compound & case & functional & remark & result \\
\hline
gaseous WO2H & name: hydridodioxotungsten & r2SCAN-D4//ωB97X-D3(BJ) & not checked against measurements; a ground state's spin is unsure & adiabatic electron affinity (EA_a) 2.05 eV; vertical detachment energy of the anion 2.51 eV \\
gaseous SiHFCl2 & name: dichlorofluorosilane & PBE0-D3(BJ)//ωB97X-D3(BJ) & this method's mean absolute error is over its lab check's limit & adiabatic electron affinity (EA_a) 0.39 eV \\
gaseous SiCl(OMe)3 & name: chlorotrimethoxysilane & r2SCAN-D4//ωB97X-D3(BJ) & not checked against measurements; the ion is at best metastable & adiabatic electron affinity (EA_a) -0.56 eV; vertical detachment energy of the anion 2.07 eV \\
gaseous BCl2(OEt) & name: dichloro(ethoxy)borane & CCSD(T)//ωB97X-D3(BJ) & not checked against measurements; the ion is at best metastable; a dipole-bound anion wouldn't show in this basis & adiabatic electron affinity (EA_a) -0.31 eV \\
gaseous Ta(CF3)F3 & name: trifluoro(trifluoromethyl)tantalum & ωB97M-V//ωB97X-D3(BJ) & not checked against measurements & adiabatic electron affinity (EA_a) 1.98 eV \\
gaseous ZrCl(NH2)3 & name: triamidochlorozirconium & B2GP-PLYP-D3(BJ)//ωB97X-D3(BJ) & not checked against measurements; the ion is at best metastable; a dipole-bound anion wouldn't show in this basis & adiabatic electron affinity (EA_a) -0.15 eV \\
gaseous FeF(CO)4 & name: tetracarbonylfluoroiron & B2GP-PLYP-D3(BJ)//ωB97X-D3(BJ) & not checked against measurements; the double hybrid and the other functionals disagree & adiabatic electron affinity (EA_a) 3.54 eV; vertical detachment energy of the anion 4.33 eV \\
gaseous ZnEt2(thf) & name: diethyl(tetrahydrofuran)zinc & r2SCAN-D4//ωB97X-D3(BJ) & not checked against measurements; the ion is at best metastable; a dipole-bound anion wouldn't show in this basis & adiabatic EA with the anion optimized to a complex of weakly interacting fragments -0.40 eV \\
gaseous SeMe(NHMe) & name: methyl(methylamido)selenium & ωB97M-V//ωB97X-D3(BJ) & not checked against measurements; the ion is at best metastable & adiabatic EA with the anion optimized to a complex of weakly interacting fragments -0.06 eV; vertical detachment energy (VDE) of the anion as a loosely bound fragment complex 2.14 eV \\
gaseous SiH(NsBu2) & name: (di-sec-butylamido)hydridosilicon & B2GP-PLYP-D3(BJ)//ωB97X-D3(BJ) & not checked against measurements; more diffuse functions might bind the anion more & adiabatic electron affinity (EA_a) 0.06 eV; vertical detachment energy of the anion 0.18 eV \\
gaseous CF2CCH & - & ωB97M-V//ωB97X-D3(BJ) & not checked against measurements & adiabatic electron affinity (EA_a) 1.17 eV \\
gaseous Zn(SiCl3) & name: (trichlorosilyl)zinc & ωB97M-V//ωB97X-D3(BJ) & not checked against measurements & adiabatic electron affinity (EA_a) 2.45 eV \\
gaseous Zn(NSi2H6) & name: (disilylamido)zinc & ωB97M-V//ωB97X-D3(BJ) & not checked against measurements & adiabatic electron affinity (EA_a) 2.12 eV \\
gaseous SiF4 & name: silicon tetrafluoride & PBE0-D3(BJ)//ωB97X-D3(BJ) & this method's mean absolute error is over its lab check's limit; the ion is at best metastable & adiabatic electron affinity (EA_a) -0.23 eV \\
gaseous GaMe2(NC4H8) & name: dimethyl(pyrrolidino)gallium & PBE0-D3(BJ)//ωB97X-D3(BJ) & not checked against measurements; the ion is at best metastable & adiabatic electron affinity (EA_a) -0.12 eV; vertical detachment energy of the anion 0.68 eV \\
gaseous BBr & name: boron monobromide & PBE0-D3(BJ)//ωB97X-D3(BJ) & not checked against measurements & adiabatic electron affinity (EA_a) 0.37 eV; vertical detachment energy of the anion 0.65 eV \\